TiN(111), with a full layer of O in the places of the next N, after adsorbing 6.5 Cl per nm², reaction Cl(g) → Cl(surface), 0.93 nm² cell by rev-vdW-DF2//r2SCAN+rVV10 (remark: not checked against measurements; a rebuilt layer, which a real surface needn't reach) -> mean energy change of the reaction on going from zero to this coverage -2.89 eV
clean InP(110) slab, etch step *InF + F2(g) → *InF-F + F (on 1 P) (F2 splitting its F-F bond; once the site has reacted with 1 F2), periodic surface cell, 1.47 nm² in area by rev-vdW-DF2//r2SCAN+rVV10 (remark: not checked against measurements; a barrierless path may exist; a higher saddle may lie on the way; a lower path may exist; the saddle covers only a later part of the step; the saddle covers only part of the step) -> transition-state energy relative to the final state, ETS − EFS 0.08 eV
gaseous RuHF3⁻, quartet, anion of: trifluorohydridoruthenium by ωB97X-D3(BJ) -> net Hirshfeld charge on the Ru atom 0.37 e, net Hirshfeld charge on the H atom -0.17 e, least positive Hirshfeld partial charge among the fluorine atoms -0.44 e, most positive Hirshfeld charge on a single F atom -0.38 e, Hirshfeld ρs(Ru) 2.57, Hirshfeld ρs(H) 0.02
H-passivated In0.5Ga0.5P(001) with a 2×2 reconstruction, reaction PH3(g) + H* → PH2* + H2(g) (exchange with a surface group; the molecule's H atom bonds to the surface group's H atom, and the rest of the molecule stays on the surface) at a surface P atom, one hydrogen atom per dimer, 1.28 nm² surface cell by rev-vdW-DF2//r2SCAN+rVV10 (remark: not checked against measurements; one random arrangement of the alloy) -> activation barrier from the adsorbed state 1.52 eV, ETS relative to separated reactants 1.18 eV, reverse barrier height with respect to the products in their adsorbed state 0.80 eV, overall reaction barrier, maximum energy rise from any state to a subsequent state, including product desorption 1.52 eV
wurtzite GaN alloyed with Zn at 2.08% of the metal sites and O at 2.08% of the non-metal sites, unstressed, one Ga47ZnN47O SQS, +P to −P along the lowest unconstrained path located, 48 f.u. switched by r²SCAN (remark: not checked against measurements) -> transition-state energy for polarization switching, relative to the initial polar state 113.3 meV per formula unit
In segregant at the coincidence interface between Cu(111) and β-Si3N4(0001), one solute per 0.50 nm² of interface, lattice-matched at 9:1 surface cells with a 0° twist, mismatch strain of -0.3% and -0.3% taken up by Si3N4 by r²SCAN (remark: this method missed its lab check; an idealized interface, with no sites tried inside the Si3N4; the conductor would break within itself first; the fracture surfaces are metastable) -> free-surface minus interface segregation energy per solute atom (Rice-Wang, negative = embrittling), with the solute on the Cu fracture surface -0.98 eV, change in work of separation per unit area (solute on the Cu fracture surface) -0.32 J/m2
MeOH adsorbed on amorphous SiO2 with 4.1 F per nm², coverage 0.69 per nm², intact by r2SCAN+rVV10 (remark: one small patch, and a learned potential made the glass; the surface is metastable, as it has a lower form) -> deformation energy of the surface 0.12 eV, adsorbate distortion energy 0.00 eV, ΔE_int of the deformed adsorbate and slab -0.60 eV, ΔEc,nl on adsorption (nonlocal dispersion term) -0.27 eV, zero-point energy change upon adsorption (ΔZPE) 0.07 eV, highest-frequency harmonic mode of the adsorbate 3775 cm-1
orthorhombic CoMo2B2 [Immm, No. 71], monocrystalline with (100) top facet, current flow along [010], zero surface specularity by r2SCAN + a Boltzmann size-effect model (remark: not checked against measurements; its bulk resistivity comes from a calculation that missed its lab check) -> square-wire resistivity at 295 K and 5 nm linewidth 29.8 micro-ohm cm, square-wire resistivity at 295 K and 10 nm linewidth 22.6 micro-ohm cm, square-wire resistivity at 295 K and 20 nm linewidth 19.0 micro-ohm cm
hexagonal tantalum disilicide [P6_222, No. 180], 0.2 at.% Ta-rich by PBEsol + dilute-defect thermodynamics (remark: the same calculation in r2SCAN missed its lab check on diffusion in compounds) -> total effective activation energy (vacancy formation plus migration) for diffusion perpendicular to the c axis by Si vacancies at 300 °C 1.63 eV, apparent basal-plane diffusion activation energy at 300 °C, Ta antisite–vacancy complex mechanism, formation plus migration 2.29 eV, Ea,eff(Si_i, basal, 300 °C), formation + migration 5.67 eV
gas-phase reaction MoOF4 + Si(NH2)(OSiH3)3 → MoO(NH2)F3 + SiF(OSiH3)3, second reactant: a molecular model of an amino group on oxide; surface modeled: silicon oxynitride by ωB97M-V//ωB97X-D3(BJ) (remark: not checked against measurements) -> enthalpy of reaction at 298 K -31.5 kJ mol⁻¹, ΔrG(100 °C, 1 bar) -33.1 kJ mol⁻¹, ΔrG(200 °C, 1 bar) -33.2 kJ mol⁻¹, ΔrG(300 °C, 1 bar) -33.4 kJ mol⁻¹, ΔrG(400 °C, 1 bar) -33.4 kJ mol⁻¹
MoO2I2(a) + BH2(a) → MoO2I(a) + BH2I(a) on a Mo(110) surface by harmonic transition-state theory on r2SCAN+rVV10//rev-vdW-DF2 (remark: the same calculation in rev-vdW-DF2 missed its lab check on barriers; no saddle, and the path may rise further; a reactant or product has no intact minimum) -> 200 °C forward rate constant per site at unit coverages, log10(k/s⁻¹) -5.6, 300 °C forward rate constant per site at unit coverages, log10(k/s⁻¹) -2.4, 400 °C forward rate constant per site at unit coverages, log10(k/s⁻¹) -0.2
gas-phase ion-pair dissociation e⁻ + GeHI2 → GeI2⁺ + H⁻ + e⁻ by PBE0-D3(BJ)//ωB97X-D3(BJ) (remark: not checked against measurements) -> 0 K thermochemical threshold energy 9.76 eV
interstitial Ca in amorphous AlN, EF − E_VBM = Eg/2 by DD-PBE0 on r2SCAN geometries (remark: not checked against measurements; a learned potential made the glass) -> charge state with the lowest formation energy 2 e
TaN(10-11) surface reaction Ta(NH2)F5* → Ta(NH2)F4* + F* (ε phase, N-terminated slab) by rev-vdW-DF2 (remark: this method puts whole depositions too far uphill; a bond is so stretched that an adsorbate may be little more than its pieces) -> reaction energy at infinite separation of the adsorbed species -1.53 eV
monoclinic β-Ga2O3 (C2/m) with 5.56% of the O atoms replaced by Br (3.2×10²¹ cm⁻³), periodic array of neutral dopants, site beside 3 Ga (1 of them tetrahedral), at the undoped r2SCAN lattice, no spin-orbit coupling by TASK on r2SCAN geometries (remark: not checked against measurements; forms that distort the whole host were lower) -> ΔE on doping of the lowest split VBM level -0.382 eV, VBM spectral weight (lowest split component) 14 %, doping-induced shift of the second-lowest VBM-derived level -0.336 eV, VBM spectral weight (second split component from the bottom) 10 %, shift on doping of the third-lowest level into which the valence band edge splits 0.285 eV, spectral weight of the third-lowest level into which the valence band edge splits 62 %
clean Co(0001), reaction [C4H9S]* + HfCl4 → Cl* + [C4H9S]HfCl3 at a full inhibitor layer of butanethiol (bound by BuSH → C4H9S* + ½ H2; 6.1 per nm²), surface cell area 1.47 nm², p = 10 Pa by transition-state theory on r2SCAN+rVV10 (remark: not checked against measurements; a higher saddle may lie on the way; an inhibitor lifts off the surface, over an unknown barrier; an unconfirmed saddle; with estimated vibrations) -> Arrhenius activation energy at 250 °C, relative to the adsorbed state 1.75 eV, log10 of the first-order pre-exponential factor for reaction of the adsorbed species in s⁻¹ at 250 °C 12.1, log k (base 10, k in s⁻¹) for the surface reaction from the adsorbed state at 250 °C -4.7, log10 of the reverse rate constant in s⁻¹ at 250 °C 2.7, log10 of the reaction probability per impingement at T = 250 °C -19.4